The recoil ejection of Al from the surface of α-Al2O3(0001) surface with 15.3 nm⁻² bridging OH groups (single trajectory, Al bonded to 6 O atoms of the slab and 1.76 Å lower than the highest atom, given 8.111 eV of kinetic energy along the outward normal, 1.37 nm² supercell, T = 0 K) was studied in r2SCAN molecular dynamics (remark: may be off, as the trajectory didn't conserve energy well), where its outgoing polar angle θ_out of Al(OH)3 at the point of escape equals 15 degrees, its translational kinetic energy of Al(OH)3 parallel to the surface at the moment of escape equals 0.04 eV, its rovibrational kinetic energy of Al(OH)3 as it clears the surface equals 0.68 eV, its lattice kinetic energy as the departing Al(OH)3 clears the slab equals 1.71 eV and its largest slab-atom displacement at the moment the ejected Al(OH)3 comes clear equals 1.27 Å. Within r2SCAN molecular dynamics, the recoil ejection of F from the surface of slab of Si(100)-(2×1) with each dimer atom capped by one H and HF subsequently added at an areal density of 2.5 nm⁻² (1.18 nm² slab at 0 K, outermost F with 1 bond to substrate Si, launched at 5.077 eV along the outward normal, single run) (remark: may be off, as the trajectory didn't conserve energy well) is found to have an outgoing polar angle θ_out of F3Si at the point of escape of 29 degrees, a translational kinetic energy of F3Si parallel to the surface at the moment of escape of 0.07 eV, a rovibrational kinetic energy of F3Si as it clears the surface of 0.85 eV, a lattice kinetic energy as the departing F3Si clears the slab of 0.24 eV and a largest slab-atom displacement at the moment the ejected F3Si comes clear of 0.48 Å.